First-principles data

formula, symmetry, theory, shortest distance between cesium and a neighbouring atom [Å]
monoclinic CsIBr6, #12, r2SCAN meta-GGA, 3.646